First-principles data

HSE06+D3(BJ)//r2SCAN+rVV10 gives Nb_4 supported on single-layer h-BN (putative global minimum, unreacted with the surface) (remark: the same calculation in r2SCAN+rVV10 missed its lab check) an island binding energy per atom with respect to well-separated adatoms (> 0 if bound) of 2.60 eV, an average energy per atom needed to remove all atoms of the cluster from the surface to vacuum as free atoms of 3.51 eV and a ΔE of fission into supported clusters of size 2 and 2 of 4.29 eV.
B2GP-PLYP-D3(BJ)//ωB97X-D3(BJ) gives the gas-phase DI channel e⁻ + SnH₃Cl → 2e⁻ + SnH₃⁺ + Cl (remark: not checked against measurements) a thermodynamic threshold energy at 0 K of 11.48 eV.
r2SCAN on r2SCAN+rVV10 geometries gives a C atom (bonded to O and 2 C; one of 2 alike) of intact adsorbed acetylacetone (enol) on amorphous HfO2 with 6.7 OH per nm² (coverage 0.84 per nm²) (remark: one small patch, and a learned potential made the glass) a ground-state Bader charge of C of 0.80 e.
CCSD(T)//ωB97X-D3(BJ) predicts that the gas-phase dissociative ionization e⁻ + NEtMe → C2H5⁺ + NMe + 2 e⁻ (parent molecule: ethylmethylaminyl radical) (remark: not checked against measurements) has a thermodynamic threshold energy at 0 K of 11.17 eV.
transition-state theory on optB88-vdW//r2SCAN+rVV10 gives the reaction Si(nBu)(OH)3 → C4H11O3Si* + H* (by O-H scission; Si(nBu)(OH)3 = butyltrihydroxysilane) on clean Ru(0001) surface (1.01 nm² periodic slab, gas held at 10 Pa) (remark: r2SCAN+rVV10 missed its lab check on sticking probabilities; with estimated vibrations) an activation energy of the reaction from the adsorbed state, from the local Arrhenius slope at 250 °C of 0.31 eV, a log10 of the forward rate constant from the adsorbed state (s⁻¹) at 250 °C of 9.8, a base-10 logarithm of the reverse rate coefficient in s⁻¹ at 250 °C of 3.3 and a log10 of the reaction probability per surface collision at 250 °C of 0.0.
HSE06 gives the Cl(O) defect in monoclinic gallium oxide (4i lattice site bonded to 3 Ga, mean bond length 1.91 Å, formation energies referenced to the elements in their standard phases) (remark: not checked against measurements) a defect formation energy with EF halfway between the VBM and CBM of 1.73 eV, a lowest-formation-energy charge state at midgap of 1 e and a formation energy in the +1 charge state with the Fermi level at the valence band maximum of -0.38 eV.
scalar-relativistic r2SCAN predicts that an isolated neutral C–S atom pair (head-on impact, CM-frame energies, lowest electronic state obtained) (remark: not checked against measurements) has a minimum internuclear distance at a collision energy of 1000 eV of 0.3021 angstrom.
PBEsol ΔSCF on r2SCAN+rVV10 geometries predicts that an N atom (in C8H22HfN3; bonded to 2 H and Hf; accepting an H bond from O) of the adsorbed product of the step O-Hf(NEt2)3* + NH3 → O-Hf(NH2)(NEt2)2* + HNEt2 (earlier: Hf(NEt2)4 binds at O-H and loses NEt2 as HNEt2) on hydroxylated α-cristobalite SiO₂(101) (single silanols, 4.9 OH/nm²) (areal coverage of 0.61 per square nanometer) (remark: not checked against measurements; the product may have lower forms) has a N 1s core-level shift with respect to N bound to 3 H atoms in gaseous NH₃ of -2.10 eV.
r2SCAN+rVV10//rev-vdW-DF2 gives the reaction MoO2(HBr)(NH2)* → MoO2(NH2)* + HBr* on Mo/N-terminated β-Mo2N(001) (remark: the same calculation in rev-vdW-DF2 missed its lab check; only an estimate, as no saddle converged; further bonds break past the saddle) an activation energy from the adsorbed reactant of 0.18 eV.
HSE06 ΔSCF on r2SCAN geometries predicts that the N(P) defect in zinc-blende indium phosphide (F4̄3m) (charge 0, atom: In with 1 N at 2.25 Å and 3 P at 2.59 Å, 2.2 Å from the defect) (remark: such values missed their lab check, which had only other elements; one k-point can split like atoms by about 0.3 eV) has an In 3d core-level shift relative to the perfect crystal of 0.15 eV.
HSE06 predicts that the Hfᵢ defect in diamond cubic silicon (Fd3̄m) (in the lowest-lying minimum on its diffusion path) (remark: the same calculation in r2SCAN missed its lab check) has a relaxation volume ΔV_rel of the 0 charge state of 11.3 Å^3.
B3LYP-D4/C-PCM gives the first transition state in the aqueous cleavage of the Si-H bond of Si(SiH3)3-H (a cluster model of silicon) by water (helped by F⁻) (3 further explicit waters, etchant at 1 mol/L, associative path; at this point: Si-O forms and 2 H transfers) a Si-H bond distance (bond to the leaving group) of 1.489 angstrom, an abs(ν_imag) of 885 cm⁻¹, an interatomic distance r(Si-O) for the developing bond of 2.094 angstrom and an angle between the incoming and leaving groups at the reaction center of 85 degrees.